We ran B3LYP-D4/C-PCM on the first intermediate in the aqueous cleavage of the Si-O bond of SiF2-O in the ring SiF2O(SiH2O)2 (a cluster model of strained SiO2) by HF with H3O⁺ (3 further explicit waters, etchant at 1 mol/L, its parts already together, associative path; at this point: adduct) and found that its Si-O distance (bond to the leaving group) is 1.782 Å.
We ran B3LYP-D4/C-PCM on the third transition state in the aqueous cleavage of the Si-O bond of SiF3-OB(OH)2 (a cluster model of borosilicate glass) by water (3 further explicit waters, in pure water, associative path; at this point: H transfer) and found that its Si-O distance (bond to the leaving group) is 1.873 Å and its magnitude of the imaginary frequency is 571 cm-1.
When the intermediate in the aqueous cleavage of the Si-O bond of Si(OSiH3)2(CH3)-OSiH3 (a cluster model of a low-k organosilicate) by HF2⁻ (3 further explicit waters, etchant at 1 mol/L, associative path; at this point: adduct) is calculated with B3LYP-D4/C-PCM, the Si-O distance (bond to the leaving group) is 1.847 Å, the Si-F distance (new bond) is 1.778 Å and the angle between the new bond and the bond to the leaving group is 176 degrees.
We ran ωB97X-D3(BJ) on the gas-phase transition state leading from Si(CH3)3(OCH3) + SiF(OSiH3)3 to SiF(CH3)3 + Si(OCH3)(OSiH3)3 (singlet path; second reactant: a molecular model of a fluoride; surface modeled: silica) and found that its Si-O distance (breaking bond) is 2.02 Å, its Si-O Mayer bond order (breaking bond) is 0.44, its Si-F distance (breaking bond) is 2.16 Å, its Si-F Mayer bond order (breaking bond) is 0.27, its Si-F distance (forming bond) is 1.80 Å and its Si-F Mayer bond order (forming bond) is 0.63.
We ran B3LYP-D4/C-PCM on the fourth intermediate in the aqueous cleavage of the Si-O bond of SiF3-OB(OH)3⁻ (a cluster model of borosilicate glass) by HF (3 further explicit waters, etchant at 1 mol/L, associative path; at this point: adduct) and found that its Si-O distance (bond to the leaving group) is 1.908 Å.
When the first transition state in the aqueous cleavage of the Si-O bond of Si(OSiH3)3-OSiH3 (a cluster model of SiO2) by H3PO4 (3 further explicit waters, etchant at 1 mol/L, associative path; at this point: Si-O forms) is calculated with B3LYP-D4/C-PCM, the Si-O distance (bond to the leaving group) is 1.659 Å, the magnitude of the imaginary frequency is 91 cm-1, the Si-O distance (forming bond) is 2.139 Å and the angle between the forming bond and the bond to the leaving group is 83 degrees.
When the second transition state in the aqueous cleavage of the Si-O bond of Si-OH at a corner of the cage Si4O6, whose other corners bear H (a cluster model of SiO2) by HF (3 further explicit waters, etchant at 1 mol/L, associative path; at this point: H transfer) is calculated with B3LYP-D4/C-PCM, the Si-O distance (bond to the leaving group) is 1.785 Å and the magnitude of the imaginary frequency is 504 cm-1.
When the third transition state in the aqueous cleavage of the Si-O bond of Si(OH)F2-OSiH3 (a cluster model of SiO2) by HO2⁻ (keeping its O-O bond) (3 further explicit waters, etchant at 1 mol/L, associative path; at this point: 2 H transfers) is calculated with B3LYP-D4/C-PCM, the Si-O distance (bond to the leaving group) is 1.840 Å and the magnitude of the imaginary frequency is 379 cm-1.
When the first transition state in the aqueous cleavage of the Si-O bond of Si(OSiH3)2(SiH3)-OSiH3 (a cluster model of silicon's native oxide) by HF with H3O⁺ (3 further explicit waters, etchant at 1 mol/L, its parts already together, associative path; at this point: Si-F forms and 3 H transfers) is calculated with B3LYP-D4/C-PCM, the Si-O distance (bond to the leaving group) is 1.648 Å, the magnitude of the imaginary frequency is 555 cm-1, the Si-F distance (forming bond) is 1.838 Å and the angle between the forming bond and the bond to the leaving group is 89 degrees.
When the second transition state in the aqueous cleavage of the Si-O bond of Si(OH)3-OAl(OH)3⁻ (a cluster model of a silicate of Al) by acid hydrolysis with H3O⁺ (3 further explicit waters, etchant at 1 mol/L, associative path; at this point: 2 H transfers) is calculated with B3LYP-D4/C-PCM, the Si-O distance (bond to the leaving group) is 1.988 Å and the magnitude of the imaginary frequency is 230 cm-1.
When the Si-O scission intermediate (SiO2 model cluster: Si(OH)2F-OSi(OH)3, etching species: NH2O⁻, solvent: water) (3 further explicit waters, etchant at 1 mol/L, associative path; at this point: adduct) is calculated with B3LYP-D4/C-PCM, the Si-O distance (bond to the leaving group) is 1.667 Å.
When the second intermediate in the aqueous cleavage of the Si-O bond of Si(OH)3-OGa(OH)2(H2O) (a cluster model of a silicate of Ga) by HF (3 further explicit waters, etchant at 1 mol/L, associative path; at this point: adduct) is calculated with B3LYP-D4/C-PCM, the Si-O distance (bond to the leaving group) is 1.807 Å, the Si-F distance (new bond) is 1.720 Å and the angle between the new bond and the bond to the leaving group is 177 degrees.
We ran B3LYP-D4/C-PCM on the second transition state in the aqueous cleavage of the Si-O bond of Si(OH)2F-OSi(OH)3 (a cluster model of SiO2) by water (helped by NH4⁺) (3 further explicit waters, etchant at 1 mol/L, associative path; at this point: H transfer) and found that its Si-O distance (bond to the leaving group) is 1.701 Å and its magnitude of the imaginary frequency is 392 cm-1.
When the first transition state in the aqueous cleavage of the Si-O bond of Si(OH)3-OH by two HF (3 further explicit waters, etchant at 1 mol/L, its parts already together, associative path; at this point: Si-F forms and H transfer) is calculated with B3LYP-D4/C-PCM, the Si-O distance (bond to the leaving group) is 1.645 Å, the magnitude of the imaginary frequency is 156 cm-1, the Si-F distance (forming bond) is 2.153 Å and the angle between the forming bond and the bond to the leaving group is 83 degrees.